Compound, Space group, Method, Remark, ΔH_mix relative to GeSc2Se2Te2 (Pmm2) and GeBi2Se2Te2 (Pmm2) [meV atom⁻¹]
Ge2ScBi3Se4Te4, Pmm2, MACE-MPA-0 (machine-learned potential), doubtful: the cell and its end members may not have kept one structure, 44.11